DFT results

| Crystal | Symmetry | System | Functional | Remark | Result | observed |
|---|---|---|---|---|---|---|
| (11-20)-oriented CuAl7 surface | R-3m | 7.1-Å-thick slab | LDA | - | work function 3.97 eV | - |
| CoSn2 | - | (101) film, about 8 Å thick, with Si for the outermost Sn | PBEsol | - | density of states within about 0.2 eV of the Fermi level 0.723 states/eV per atom | - |
| LaAu | Pm-3m | (110) surface, 10.5 Å film | PBEsol | - | density of states within about 0.2 eV of the Fermi level 0.971 states/eV per atom | - |
| Al2NP | P3m1 | substitutional gallium on the aluminum site (GaAl) (3-fold site), 1 out of 18 | PBEsol | doubtful: it includes the strain energy of another functional's geometry | substitution energy 1.15 eV | - |
| CaMgF4 | Cmmm | Sb substituting for Mg, 1 in 4 | revPBE+D3(BJ) | doubtful: it includes the strain energy of another functional's geometry | substitution energy 5.88 eV | - |
| Mg2FeNiF8 | Immm | - | HSE06 | - | magnetic moment 0.50 μB per atom | - |
| HfZrS4 | P21/m | sheet, thickness 1 layer | PET-OMat-S+D3(BJ) (machine-learned potential) | - | cleavage energy 0.41 J/m² | - |
| Mg2ZnO3 | P-3m1 | substitutional bismuth on the zinc site (BiZn), 1 out of 4 | r2SCAN | - | lattice constant a 3.049 Å; lattice constant c 7.648 Å; mean distance from the doped site to its 6 nearest neighbours 2.348 Å; change in volume per atom 9.005 % | - |
| Si3C | Pmn21 | - | PW91 | doubtful: it includes the strain energy of another functional's geometry | formation energy 0.14 eV per atom | - |
| TiSi (titanium monosilicide) | - | (010) film, thickness ≈ 10 Å, Mo substituted for the outermost Ti | LDA | - | density of states within about 0.2 eV of the Fermi level 0.893 states/eV per atom | - |
| (10-11)-oriented corundum-type indium(III) sulfide surface | - | 11.0-Å-thick slab | HSE06@PBE | - | calculated band gap 1.71 eV | bulk In2S3 (β, I41/amd): band gap = 2.0 eV (direct) |
| HfTiSe4 | - | sheet | HSE06 | - | ionization energy 5.79 eV | - |
| NiCuAl4 | P3m1 | substitutional germanium on the aluminum site (GeAl) (next to 3 Ni), 1 out of 16 | r2SCAN | - | density of states within about 0.4 eV of the Fermi level 0.351 states/eV per atom | - |
| Si4GeSn3 | P2 | substitutional bismuth on the silicon site (BiSi) (site 1 of 3), dopant: Bi, 6.25% | PBE | doubtful | density of states within about 0.4 eV of the Fermi level 0.146 states/eV per atom | - |
| InAlSeTe | P3m1 | sheet, thickness 1 layer | PBE0@PBE | - | calculated smallest direct gap 3.479 eV | - |
| WMoC | R3m | (11-20) surface, 6.0 Å film | PET-OMat-S (machine-learned potential) | - | surface energy 2.98 J/m² | - |
| Ga2NP | P3m1 | neutral gallium-on-phosphorus antisite defect (GaP) (site 3 of 3), 36-atom simulation cell | PBEsol | - | mean outward shift of the defect site's first shell of neighbours 0.050 Å; largest shift of a host atom 0.141 Å | - |
| ThAgPO | P4/nmm | - | r2SCAN+SOC | - | density of states within about 0.4 eV of the Fermi level 0.015 states/eV per atom | - |
| TiCrFe2S4 | P2/m | - | LDA | - | calculated band gap 0.00 eV | - |
| (0001)-oriented beta-molybdenum disilicide surface | - | 4.4-Å-thick slab | PBE | - | work function 4.19 eV | MoSi2 (I4/mmm): work function = 4.73 eV |
| Pt2Si | I4/mmm | (100) surface, 3.9 Å film | SevenNet-l3i5 (machine-learned potential) | doubtful | surface energy 1.25 J/m² | - |
| ZrSnSe4 | P-3m1 | neutral Se vacancy (site 2 of 4), 36-atom cell, from the pure elements | PBE+D3(BJ) | - | formation energy 3.07 eV | - |
| Al | Fm-3m | (111) surface, 16.3 Å film | r2SCAN | - | density of states within about 0.2 eV of the Fermi level 0.402 states/eV per atom | - |
| (0 1 0)-oriented TaNbO5 surface | Cm | 3.8-Å-thick slab | AM05 | doubtful: it includes the strain energy of another functional's geometry | surface energy 0.58 J/m² | - |